Crystal & Symmetry & Theory & DMFT plasma frequency from the optical conductivity below 0.5 eV [eV] \\
\hline
RhFe3As8 & P2/m & r2SCAN+DMFT at 600 K with no U on the anions and a fixed double counting, paramagnetic, from the conductivity under 0.5 eV & 1.81 \\